Computed values

| Formula | Case | Theory | Remark | Isotropic ⁶⁷Zn hyperfine coupling constant [MHz] | Smallest-magnitude principal value of the ⁶⁷Zn hyperfine tensor [MHz] | Zinc-67 principal hyperfine parameter A of intermediate magnitude [MHz] | Principal ⁶⁷Zn hyperfine coupling constant of largest magnitude [MHz] |
|---|---|---|---|---|---|---|---|
| amorphous indium gallium zinc oxide with an atomic ratio of In:Ga:Zn = 1:3:2 | Zn atom (neighbours O at 1.97, 1.97, 2.01 and 2.10 Å; nearest metal Ga at 3.11 Å; 3.7 Å from the defect) at an O vacancy holding one H (charge 0; as H on metal; the missing O was bonded to 2 Ga and 1 Zn; nearest metals Zn at 1.4 Å, Ga at 1.9 Å, Ga at 2.3 Å, Zn at 3.1 Å and Zn at 3.7 Å) | r²SCAN | not checked against measurements; a learned potential made the glass; the isotropic part lacks core polarization; this form is never the stable one in HSE06 | 13.1 | 12.0 | 12.2 | 15.1 |
| amorphous indium gallium zinc oxide with an atomic ratio of In:Ga:Zn = 1:3:6 | Zn atom (neighbours O at 1.88, 1.93 and 2.00 Å; nearest metal Zn at 2.63 Å; 1.56 Å from the defect) at an O vacancy holding one H (charge 0; as H on metal; the missing O was bonded to 1 Ga and 3 Zn; nearest metals Zn at 1.6 Å, Zn at 1.7 Å, Zn at 1.8 Å, Zn at 3.5 Å and Zn at 3.5 Å) | HSE06 on r2SCAN geometries | not checked against measurements; a learned potential made the glass; the isotropic part lacks core polarization; this form is never the stable one in HSE06 | 65.2 | 52.6 | 60.6 | 82.3 |